Computed values

## CsErHgS₃ (No. 63)
r²SCAN+rVV10 shifted to the HSE06 gap results
RI at 589 nm (along a): 2.38
n_b(589 nm): 2.28
n (E ∥ c, λ = 589 nm): 2.52

## InPuVCl₆ (No. 163)
r²SCAN+U+rVV10 shifted to the HSE06 gap results
index of refraction at 589 nm for light polarized perpendicular to the c-axis: 1.91
n (E ∥ c, λ = 589 nm): 1.86

## NaCdMnCl5 (C2/c)
r²SCAN+U+rVV10 shifted to the HSE06 gap results
index of refraction for 589 nm light polarized perpendicular to the bc-plane: 1.75
n_b(589 nm): 1.77
n (E ∥ c, λ = 589 nm): 1.77

## Ba₂As₃ (No. 14)
r²SCAN+rVV10 shifted to the HSE06 gap results
refractive index at 589 nm at 32° to the c axis: 3.58
refractive index at 589 nm for light polarized at 33° to a: 3.64
n_b(589 nm): 4.06

## K₂CaCeSe₄ (No. 10)
r²SCAN+rVV10 shifted to the HSE06 gap results
refractive index at 589 nm at 34° to the c axis: 2.34
n_b(589 nm): 2.78
refractive index at 589 nm for light polarized at 16° to a: 2.80

## C₃H₆N₂O (No. 88)
r²SCAN+rVV10 shifted to the HSE06 gap results
index of refraction at 589 nm for light polarized perpendicular to the c-axis: 1.62
n (E ∥ c, λ = 589 nm): 1.75

## tetraphosphorus heptoxide (P₄O₇) (No. 14)
r²SCAN+rVV10 shifted to the HSE06 gap results
n (λ = 589 nm, E nearly ⊥ bc): 1.74
n_b(589 nm): 1.78
refractive index at 589 nm at 6° to the c axis: 1.79

## Fr₃H₂F (No. 71)
r²SCAN+rVV10 shifted to the HSE06 gap results
RI at 589 nm (along a): 1.79
n_b(589 nm): 1.81
n (E ∥ c, λ = 589 nm): 1.80

## Y₂CSe (No. 166)
r²SCAN shifted to the HSE06 gap results
index of refraction at 589 nm for light polarized perpendicular to the c-axis: 3.26
n (E ∥ c, λ = 589 nm): 3.57

## strontium sulfate (SrSO₄) (No. 62)
r²SCAN shifted to the HSE06 gap results
RI at 589 nm (along a): 1.63
n_b(589 nm): 1.62
n (E ∥ c, λ = 589 nm): 1.61
lab value: refractive index 1.622 (celestine)

## C₉H₆N₂O (No. 2)
r²SCAN+rVV10 shifted to the HSE06 gap results
refractive index at 589 nm for light polarized at 29° to a: 1.60
refractive index at 589 nm at 43° to the c axis: 1.80
refractive index at 589 nm in a direction 35° from the b axis: 1.99

## AgMgRhF₆ (No. 163)
r²SCAN shifted to the HSE06 gap results
index of refraction at 589 nm for light polarized perpendicular to the c-axis: 1.68
n (E ∥ c, λ = 589 nm): 1.67

## huntite-type neodymium ferroborate
r²SCAN+U shifted to the HSE06 gap results
index of refraction at 589 nm for light polarized perpendicular to the c-axis: 2.01
n (E ∥ c, λ = 589 nm): 1.92

## NaGe₂O₂(AsO₄) (No. 15)
r²SCAN shifted to the HSE06 gap results
n_b(589 nm): 1.80
refractive index at 589 nm for light polarized at 26° to a: 1.82
refractive index at 589 nm at 43° to the c axis: 1.95

## C₂₀H₂₂N₂O₁₀S₂Zn (No. 12)
r²SCAN+rVV10 shifted to the HSE06 gap results
n_b(589 nm): 1.56
n (λ = 589 nm, E nearly ⊥ bc): 1.92
refractive index at 589 nm at 6° to the c axis: 2.01

## CaNi₂O₃(O₂) (No. 59)
r²SCAN+U shifted to the HSE06 gap results
RI at 589 nm (along a): 3.22
n_b(589 nm): 2.70
n (E ∥ c, λ = 589 nm): 2.11

## Cs₂TiP₂ (No. 72)
r²SCAN+rVV10 shifted to the HSE06 gap results
RI at 589 nm (along a): 3.01
n_b(589 nm): 2.75
n (E ∥ c, λ = 589 nm): 2.02

## Na3AgSn2O6 (C2/m)
r²SCAN shifted to the HSE06 gap results
index of refraction at 589 nm for light polarized perpendicular to the ab-plane: 1.86
n_b(589 nm): 1.94
RI at 589 nm (along a): 1.94

## InCrAsO₆ (No. 102)
r²SCAN+U shifted to the HSE06 gap results
index of refraction at 589 nm for light polarized perpendicular to the c-axis: 2.88
n (E ∥ c, λ = 589 nm): 2.49

## K3La2InS6 (C2/m)
r²SCAN+rVV10 shifted to the HSE06 gap results
index of refraction at 589 nm for light polarized perpendicular to the ab-plane: 2.21
n_b(589 nm): 2.39
RI at 589 nm (along a): 2.39

## RbGeSbO₅ (No. 33)
r²SCAN shifted to the HSE06 gap results
RI at 589 nm (along a): 1.75
n_b(589 nm): 1.75
n (E ∥ c, λ = 589 nm): 1.74

## BaSrH₂F₆ (No. 15)
r²SCAN shifted to the HSE06 gap results
refractive index at 589 nm for light polarized at 25° to a: 1.47
refractive index at 589 nm at 58° to the c axis: 1.49
n_b(589 nm): 1.50

## Ba₂InMoO₆ (No. 139)
r²SCAN+U shifted to the HSE06 gap results
index of refraction at 589 nm for light polarized perpendicular to the c-axis: 2.22
n (E ∥ c, λ = 589 nm): 2.31

## Zr2O(AsO4)2 (Cmce)
r²SCAN shifted to the HSE06 gap results
RI at 589 nm (along a): 1.75
n_b(589 nm): 1.91
n (E ∥ c, λ = 589 nm): 1.85